Relaxed structures from a DFT study of an ordered monolayer of the alcohol C4H10O (R-OH → RO* + H*, R = butyl, H* on a surface anion) on bare tetragonal SrTiO3(001), TiO2-ended

They can include metastable forms, forms that only their symmetry keeps from distorting, and reference structures, such as a clean host or a free molecule. Many lattices were held, and may come from another functional. Learned potentials proposed many of the starting structures, and made any amorphous part.

A slab (12 C, 30 H, 35 O, 8 Sr and 12 Ti atoms), relaxed in rev-vdW-DF2 with the first 20 atoms held:
97
Lattice="5.5023 0 0 0 11.0046 0 0 0 36" pbc="T T F"
O 1.368 1.44 1.019
O 4.113 1.425 1.011
O 1.376 4.192 1.007
O 4.133 4.176 1
O 1.368 6.943 1.019
O 4.113 6.927 1.011
O 1.376 9.694 1.007
O 4.133 9.678 1
Ti 2.747 2.672 1.094
Ti 5.495 5.42 1.092
Ti 2.747 8.175 1.094
Ti 5.495 10.922 1.092
Sr 5.501 2.709 2.84
Sr 2.739 5.46 2.839
Sr 5.501 8.211 2.84
Sr 2.739 10.963 2.839
O 5.492 0.015 2.94
O 2.755 2.787 2.94
O 5.492 5.518 2.94
O 2.755 8.289 2.94
O 4.229 1.495 4.849
O 1.477 1.296 4.86
Ti 2.73 2.716 4.87
O 1.464 6.795 4.886
O 4.227 6.977 4.85
Ti 5.467 10.992 4.929
O 1.313 4.037 4.972
O 4.031 4.201 4.966
Ti 5.462 5.498 4.977
Ti 2.729 8.202 4.968
O 1.28 9.579 4.997
O 4.053 9.751 4.957
Sr 5.454 2.825 6.805
O 2.815 8.179 6.839
Sr 2.691 10.919 6.822
O 5.485 0.25 6.95
O 2.79 2.538 6.924
Sr 2.712 5.548 6.905
O 5.468 5.539 6.867
Sr 5.459 8.166 6.891
O 1.324 9.562 8.533
Ti 2.749 2.886 8.718
O 1.297 3.936 8.738
O 4.065 4.168 8.738
O 1.422 6.798 8.745
O 4.025 9.786 8.747
Ti 5.481 10.805 8.819
O 4.158 6.974 8.865
Ti 5.427 5.593 9.012
Ti 2.662 8.178 8.953
O 1.82 1.175 9.216
O 4.523 1.575 9.296
H 5.195 2.207 9.635
H 2.379 0.564 9.741
O 5.492 5.341 10.83
O 2.399 8.466 10.825
H 1.14 9.583 10.943
O 0.481 10.356 10.866
H 5.154 3.33 11.166
H 2.702 6.446 11.242
H 2.164 3.962 11.373
C 0.043 4.231 11.686
C 2.431 7.382 11.763
H 4.276 10.013 12.005
H 4.976 0.648 12.087
C 5.221 10.578 12.072
H 1.328 1.802 12.244
C 1.447 3.951 12.217
H 1.409 7.236 12.168
H 4.439 7.703 12.44
H 4.868 4.408 12.546
H 1.742 4.775 12.885
C 3.427 7.656 12.883
H 3.669 2.362 12.968
C 1.507 2.62 12.964
H 1.537 10.653 13.204
H 3.209 8.647 13.323
H 0.699 9.094 13.285
C 0.537 10.188 13.292
H 3.592 5.608 13.544
C 2.832 2.381 13.684
H 0.68 2.58 13.698
C 3.4 6.599 13.987
H 2.831 1.421 14.223
H 3.039 3.178 14.418
H 2.387 6.549 14.429
H 5.232 0.68 14.632
C 5.406 10.594 14.623
H 5.447 6.901 14.673
H 4.411 10.123 14.722
C 4.425 6.862 15.09
H 4.233 7.824 15.593
H 0.97 9.119 15.829
C 0.783 10.205 15.812
H 1.763 10.709 15.757
H 4.407 6.073 15.858
H 0.319 10.482 16.771

A slab (12 C, 30 H, 35 O, 8 Sr and 12 Ti atoms), relaxed in rev-vdW-DF2 with the first 20 atoms held:
97
Lattice="5.5023 0 0 0 11.0046 0 0 0 36" pbc="T T F"
O 1.368 1.44 1.019
O 4.113 1.425 1.011
O 1.376 4.192 1.007
O 4.133 4.176 1
O 1.368 6.943 1.019
O 4.113 6.927 1.011
O 1.376 9.694 1.007
O 4.133 9.678 1
Ti 2.747 2.672 1.094
Ti 5.495 5.42 1.092
Ti 2.747 8.175 1.094
Ti 5.495 10.922 1.092
Sr 5.501 2.709 2.84
Sr 2.739 5.46 2.839
Sr 5.501 8.211 2.84
Sr 2.739 10.963 2.839
O 5.492 0.015 2.94
O 2.755 2.787 2.94
O 5.492 5.518 2.94
O 2.755 8.289 2.94
Ti 2.739 2.734 4.847
O 1.27 4.016 4.84
O 1.468 1.292 4.922
O 4.006 4.236 4.924
O 1.476 6.79 4.914
O 1.249 9.534 4.886
O 4.005 9.758 4.905
O 4.204 1.495 4.962
Ti 5.5 5.477 4.984
O 4.222 6.986 4.994
Ti 2.738 8.235 4.972
Ti 5.494 10.949 4.98
Sr 5.499 2.751 6.782
Sr 2.721 5.51 6.817
Sr 2.738 10.974 6.808
O 2.667 2.85 6.879
O 0.116 5.387 6.88
Sr 5.47 8.23 6.905
O 2.705 8.375 6.893
O 0.031 10.967 6.928
O 3.976 6.714 8.64
Ti 2.807 2.718 8.677
O 3.929 1.226 8.767
O 1.222 1.68 8.81
O 4.316 3.93 8.767
O 1.219 7.041 8.818
Ti 0.012 0.23 9.017
Ti 5.335 5.507 9.011
Ti 2.674 8.087 8.969
O 4.507 9.405 8.98
O 1.774 9.983 8.96
O 1.727 4.393 9.151
H 2.313 5.035 9.606
H 2.34 10.428 9.629
H 4.818 9.018 9.828
O 0.104 0.162 10.828
O 5.252 5.402 10.838
O 2.851 8.168 10.811
H 5.374 3.353 11.112
H 2.218 6.352 11.584
C 5.357 4.291 11.706
C 2.151 7.436 11.805
H 1.073 7.694 11.764
H 1.789 10.635 11.897
C 0.825 0.166 12.036
H 3.251 4.28 12.137
H 1.065 1.219 12.301
H 0.82 4.353 12.253
C 4.203 4.259 12.702
H 5.414 9.438 12.94
H 4.183 2.119 12.963
H 4.495 10.936 13.13
H 3.766 7.383 13.224
C 2.706 7.698 13.196
C 0.017 10.517 13.155
H 4.229 5.178 13.315
H 2.697 8.785 13.395
C 4.242 3.022 13.597
H 1.866 5.88 14.016
H 2.131 3.024 14.14
H 5.219 2.973 14.114
H 0.851 7.307 14.235
C 1.9 6.957 14.266
C 0.626 10.733 14.54
C 3.118 2.998 14.632
H 1.653 10.324 14.565
H 0.727 0.812 14.728
H 3.158 2.089 15.253
H 3.177 3.869 15.305
H 5.196 9.009 15.504
H 3.5 6.76 15.735
C 2.464 7.136 15.674
C 5.293 10.096 15.651
H 4.273 10.519 15.664
H 2.483 8.199 15.964
H 1.866 6.594 16.424
H 0.237 10.264 16.643

A slab (12 C, 30 H, 35 O, 8 Sr and 12 Ti atoms), relaxed in rev-vdW-DF2 with the first 20 atoms held:
97
Lattice="-5.5023 5.5023 0 -5.5023 -5.5023 0 0 0 36" pbc="T T F"
O -6.892 -4.077 1.011
O -4.134 -4.062 1.019
O -9.629 -1.311 1.007
O -6.871 -1.326 1
O -4.126 -1.31 1.007
O -1.369 -1.326 1
O -6.892 1.425 1.011
O -4.134 1.44 1.019
Ti -5.509 -0.082 1.092
Ti -8.258 2.672 1.094
Ti -2.755 2.672 1.094
Ti -5.51 5.42 1.092
Sr -5.503 -2.794 2.84
Sr -8.266 -0.042 2.839
Sr -2.763 -0.042 2.839
Sr -5.503 2.709 2.84
O -5.512 -5.487 2.94
O -8.249 -2.715 2.94
O -2.747 -2.715 2.94
O -5.512 0.015 2.94
O -4.207 -1.465 4.939
O -6.97 -1.284 4.876
O -1.475 -1.284 4.895
O -4.054 1.302 4.944
O -6.801 1.475 4.879
Ti -8.261 2.737 4.862
O -4.218 4.045 4.874
O -6.794 -4.044 4.957
Ti -5.531 -0.017 4.975
O -9.543 1.307 4.965
Ti -2.759 2.754 4.962
Ti -5.521 5.474 4.982
Sr -5.566 -2.725 6.821
Sr -8.259 -0.016 6.834
Sr -2.812 0.023 6.799
Sr -5.492 2.738 6.777
O -8.235 -2.655 6.896
O -5.585 -0.03 6.887
O -8.116 2.765 6.882
O -5.475 5.371 6.918
Ti -2.845 -2.734 8.684
O -3.859 -1.243 8.725
O -1.554 1.127 8.697
O -4.327 1.594 8.698
O -4.291 -3.932 8.755
O -7.085 1.127 8.924
Ti -5.532 -5.358 8.988
O -6.528 -1.718 8.976
O -9.23 -1.092 8.966
Ti -5.544 0.126 9.044
Ti -2.808 2.556 9
O -6.534 3.772 9.067
H -5.919 -2.244 9.541
H -8.66 -0.557 9.565
H -5.973 3.173 9.608
O -5.365 -5.315 10.826
O -5.294 0.03 10.836
O -2.68 2.563 10.828
H -2.651 -0.656 11.113
H -3.753 -2.052 11.165
H -8.857 0.351 11.333
H -6.238 -2.717 11.502
C -3.381 -1.186 11.75
C -7.284 -2.556 11.843
C -9.871 0.494 11.773
H -4.443 -3.931 12.031
H -7.391 -1.468 12.035
C -4.576 -0.27 12.013
H -6.319 3.326 12.009
H -7.433 1.945 12.09
H -4.239 0.681 12.463
C -7.062 2.821 12.647
H -5.269 -0.749 12.734
H -4.353 4.096 12.779
H -1.886 1.076 12.865
C -2.695 -1.72 13.006
C -9.998 -0.344 13.041
C -7.512 -3.359 13.117
H -3.058 2.278 13.444
H -5.528 5.255 13.421
H -6.538 2.445 13.542
H -3.437 -2.229 13.65
H -2.302 -0.882 13.609
H -7.974 -0.066 13.767
H -5.52 -3.131 13.922
C -9.009 0.062 14.135
C -6.563 -2.983 14.254
H -9.117 1.14 14.354
H -6.659 -1.906 14.483
H -9.144 -1.82 15.232
H -1.212 0.623 15.323
C -9.209 -0.737 15.423
C -6.817 -3.8 15.521
H -10.201 -0.539 15.859
H -2.335 1.87 15.904
H -8.452 -0.484 16.182
H -6.11 -3.537 16.323

A slab (4 C, 10 H, 17 O, 4 Sr and 6 Ti atoms), relaxed in rev-vdW-DF2 with the first 10 atoms held:
41
Lattice="5.5023 0 0 0 5.5023 0 0 0 36" pbc="T T F"
O 1.368 1.44 1.019
O 4.113 1.425 1.011
O 1.376 4.192 1.007
O 4.133 4.176 1
Ti 2.747 2.672 1.094
Ti 5.495 5.42 1.092
Sr 5.501 2.709 2.84
Sr 2.739 5.46 2.839
O 5.492 0.015 2.94
O 2.755 2.787 2.94
O 4.241 1.503 4.843
O 1.462 1.28 4.894
O 4.01 4.259 4.939
Ti 5.5 5.487 4.876
Ti 2.779 2.707 5.004
O 1.259 4.059 5.016
Sr 2.762 5.501 6.85
O 5.36 0.146 6.896
O 2.806 2.607 6.891
Sr 0.021 2.757 6.886
O 1.414 4.211 8.609
Ti 0.083 5.498 8.713
O 4.195 3.955 8.79
O 1.174 1.435 8.866
Ti 2.733 2.885 9.047
O 3.865 1.066 9.181
H 3.249 0.456 9.641
O 2.498 3.002 10.86
H 4.906 4.105 11.141
H 0.77 5.274 11.139
H 0.714 2.052 11.254
C 1.527 2.57 11.797
C 0.083 4.688 11.789
H 4.223 0.882 12.053
H 2.006 1.838 12.479
C 0.934 3.715 12.611
C 4.763 0.136 12.659
H 1.74 4.259 13.137
H 4.02 5.07 13.242
H 5.402 0.681 13.374
H 0.294 3.26 13.391

A slab (4 C, 10 H, 17 O, 4 Sr and 6 Ti atoms), relaxed in rev-vdW-DF2 with the first 10 atoms held:
41
Lattice="5.5023 0 0 0 5.5023 0 0 0 36" pbc="T T F"
O 1.368 1.44 1.019
O 4.113 1.425 1.011
O 1.376 4.192 1.007
O 4.133 4.176 1
Ti 2.747 2.672 1.094
Ti 5.495 5.42 1.092
Sr 5.501 2.709 2.84
Sr 2.739 5.46 2.839
O 5.492 0.015 2.94
O 2.755 2.787 2.94
O 4.007 4.266 4.846
O 4.248 1.497 4.902
O 1.264 4.049 4.936
Ti 5.466 5.464 4.871
O 1.458 1.29 5.012
Ti 2.755 2.731 5.011
Sr 2.726 0.003 6.886
O 2.889 2.82 6.889
Sr 5.49 2.758 6.853
O 5.349 5.372 6.897
O 1.292 1.418 8.604
Ti 5.496 0.085 8.709
O 1.527 4.198 8.789
O 4.068 1.186 8.873
Ti 2.607 2.729 9.06
O 4.41 3.882 9.185
H 5.016 3.269 9.654
O 2.468 2.492 10.859
H 1.578 5.362 10.87
H 0.374 1.058 11.469
C 1.31 0.516 11.719
C 2.426 1.548 11.904
H 0.286 3.423 11.915
H 3.405 1.029 11.964
H 4.534 4.563 12.453
C 5.495 4.101 12.733
H 2.279 2.092 12.859
C 1.077 5.156 12.961
H 2.025 4.657 13.238
H 5.324 3.49 13.635
H 0.802 0.301 13.813

A slab (4 C, 10 H, 17 O, 4 Sr and 6 Ti atoms), relaxed in rev-vdW-DF2 with the first 10 atoms held:
41
Lattice="5.5023 0 0 0 5.5023 0 0 0 36" pbc="T T F"
O 1.368 1.44 1.019
O 4.113 1.425 1.011
O 1.376 4.192 1.007
O 4.133 4.176 1
Ti 2.747 2.672 1.094
Ti 5.495 5.42 1.092
Sr 5.501 2.709 2.84
Sr 2.739 5.46 2.839
O 5.492 0.015 2.94
O 2.755 2.787 2.94
O 4.254 1.509 4.929
O 1.244 4.03 4.903
O 3.992 4.282 4.861
Ti 5.479 5.452 4.87
O 1.469 1.278 5.011
Ti 2.759 2.727 5.012
Sr 2.729 0.007 6.894
Sr 5.49 2.749 6.863
O 2.848 2.85 6.895
O 5.415 5.347 6.895
Ti 0.003 0.087 8.704
O 1.285 1.433 8.668
O 4.069 1.191 8.78
O 1.543 4.225 8.874
Ti 2.621 2.746 9.072
O 4.424 3.891 9.196
H 5.035 3.289 9.675
O 2.582 2.409 10.865
H 2.154 0.397 11.06
H 4.632 0.754 11.254
C 2.577 1.233 11.655
C 3.972 0.844 12.139
H 3.455 4.256 12.304
H 0.465 4.335 12.376
H 1.912 1.405 12.524
H 4.391 1.658 12.757
C 3.962 5.026 12.912
C 5.367 4.545 13.279
H 3.358 5.148 13.831
H 5.333 3.619 13.875
H 0.407 5.301 13.871
